crystal & space group & case & method & remark & result \\
\hline
monoclinic HfO2 & P21/c & In on Hf's site next to interstitial Li, in its lowest form at each charge & HSE06 & not checked against measurements & lowest principal value of the force dipole tensor at defect charge q = 0 (positive when it dilates the crystal) 2.3 eV; intermediate eigenvalue of the elastic dipole tensor in charge state 0 (positive for lattice expansion) 4.6 eV; P$_1$ in the 0 charge state (elastic dipole principal values ordered P$_1$ ≥ P$_2$ ≥ P$_3$, positive for dilatation of the crystal) 10.9 eV \\
single Pt adatom at a type-A step edge (square microfacet) of Pd(111) & - & - & transition-state theory on RPBE with PBEsol's prefactor & the same calculation in r2SCAN+rVV10 missed its lab check on barriers; the adatom is metastable, as it's lower once it enters or rearranges the surface; the slab's magnetism may be an artefact; the prefactor is assumed, and may be tenfold off & k$_{ex}$,down per path (T = 25 °C) 5e+08 s⁻¹; k$_{ex}$,down per path (T = 100 °C) 2.6e+09 s⁻¹; k$_{ex}$,down per path (T = 250 °C) 1.7e+10 s⁻¹; k$_{ex}$,down per path (T = 400 °C) 4.7e+10 s⁻¹ \\
B4 ZnO & - & nearest-neighbor Ag$_{\mathrm{Zn}}$–H$_{\mathrm{i}}$ pair, charge +1, spin 1/2, about Cs symmetry, nucleus: Zn with 4 O at 1.96 to 2.01 Å, 3.76 Å from the atom with the most spin & HSE06 & sensitive to the k-mesh; the isotropic part lacks core polarization & smallest-magnitude principal value of the ⁶⁷Zn hyperfine tensor -2.19 MHz; intermediate-magnitude principal value of the ⁶⁷Zn hyperfine tensor -5.24 MHz; ⁶⁷Zn principal hyperfine coupling constant (largest in magnitude) -6.57 MHz \\
Ga$_2$O$_3$ in the amorphous phase & - & Ga atom (bonded to 4 O; 2.40 Å from the defect) at interstitial H (charge -1; as a hydroxyl; nearest metals Ga at 2.4 Å, Ga at 2.4 Å, Ga at 2.9 Å, Ga at 3.3 Å and Ga at 3.4 Å) & HSE06 on r²SCAN geometries & such values missed their lab check; a learned potential made the glass; metals trap two of the electrons; includes a lasting rearrangement of the glass & C_Q(⁷¹Ga) 21.9 MHz \\
aqueous Si-Ge scission with F⁻ as the etching species (SiF$_3$-Ge(SiH$_3$)$_3$ cluster for SiGe) & - & 3 further explicit waters, etchant at 1 mol/L, associative path & r²SCAN-D4/SMD//B3LYP-D4 & this method missed its lab check; rough, as its top isn't a saddle; ωB97M-V's barriers for Ge and SiGe are far above those from measured etch rates & Δ‡G at 25 °C (greatest increase from the reactants or any preceding local minimum) 26.6 kJ/mol; decadic logarithm of the Eyring–Polanyi rate per bond in s⁻¹ at 25 °C with etchant at 1 mol dm⁻³ 8.1 \\
amorphous GaZnO_x (Ga/Zn = 1/5) & - & O atom (bonded to 3 Zn; 2.36 Å from the defect) at interstitial H (charge -1; as a hydroxyl; nearest metals Ga at 2.4 Å, Zn at 2.6 Å, Zn at 2.7 Å, Zn at 2.8 Å and Zn at 2.8 Å) & LAK on r²SCAN geometries & such values missed their lab check; a learned potential made the glass; metals trap two of the electrons, and in HSE06 such forms are almost never as stable as charge +1; includes a lasting rearrangement of the glass & C_Q (e²qQ/h) of ¹⁷O 4.28 MHz \\
atomic oxygen adsorbed on the Ir(111) surface at a cyclopentadienyl precoverage of 1.9 nm⁻² & - & 1.61 nm² cell & RPBE//rev-vdW-DF2 & the same calculation in rev-vdW-DF2 missed its lab check on clean surfaces; the layer has a lower arrangement that the search missed; the clean surface's cell may differ in width & change in adsorption energy relative to the clean surface (positive = weaker binding) 0.08 eV \\
gaseous AlCl2(NEtMe) & - & name: dichloro(ethylmethylamido)aluminium & binary-encounter-Bethe (BEB) theory on G0W0 levels//ωB97X-D3(BJ) & not checked against measurements & electron energy at the peak of the ionisation cross section 70 eV \\